| compound | case | method | result |
|---|---|---|---|
| the reactant complex of the gas-phase oxidative addition Rh(acac) + N2H4 → Rh(acac)(NH2)2 | triplet; acac: acetylacetonate | ωB97X-D3(BJ) | length of the nitrogen–nitrogen bond that breaks during the reaction 1.44 Å; Mayer bond order of the nitrogen–nitrogen bond that breaks during the reaction 1.06; Rh–N bond length (shorter bond formed by the reaction) 2.16 Å; bond order from Mayer analysis of the shorter Rh–N bond formed on going from reactants to products 0.45; internuclear distance R(Rh–N) for the longer bond formed on going from reactants to products 2.97 Å; Mayer bond order (MBO) of the longer Rh–N bond made in the reaction 0.02 |
| vapor-phase conversion of RhCl(CO)2 into Rh(NH2)2Cl(CO)2 via N2H4 oxidative addition | - | ωB97X-D3(BJ) | cleaved N-N bond distance in the product 3.11 Å; Mayer bond order of the broken N–N bond in the product 0.07; Rh-N distance (shorter new bond in the product) 1.92 Å; Rh-N Mayer bond order (shorter new bond in the product) 1.04; Rh-N distance (longer new bond in the product) 2.01 Å; Rh-N Mayer bond order (longer new bond in the product) 1.05 |
| gas-phase RhCl(CO) + N2H4 → Rh(NH2)2Cl(CO) oxidative addition transition state | along the triplet reaction path | ωB97X-D3(BJ) | breaking N–N bond length 1.88 Å; MBO of the breaking N–N bond 0.63; Rh-N distance (shorter forming bond) 2.01 Å; Rh-N Mayer bond order (shorter forming bond) 0.58; Rh-N distance (longer forming bond) 2.06 Å; Rh-N Mayer bond order (longer forming bond) 0.64 |
| encounter complex of RhCl(CO) and N2H4 en route to the oxidative-addition product Rh(NH2)2Cl(CO) in the gas phase | multiplicity = 3 | ωB97X-D3(BJ) | length of the nitrogen–nitrogen bond that breaks during the reaction 1.43 Å; Mayer bond order of the nitrogen–nitrogen bond that breaks during the reaction 1.05; Rh–N bond length (shorter bond formed by the reaction) 2.29 Å; bond order from Mayer analysis of the shorter Rh–N bond formed on going from reactants to products 0.33; internuclear distance R(Rh–N) for the longer bond formed on going from reactants to products 3.03 Å; Mayer bond order (MBO) of the longer Rh–N bond made in the reaction 0.03 |